orthorhombic ScHf4O9(OH) in Pca2_1, No. 29 | DFT (r2SCAN) | modulus of rigidity 88 GPa | elastic modulus 229 GPa
tetragonal scheelite BiVO4 | hybrid DFT (HSE06) | theoretical lowest direct bandgap 3.33 eV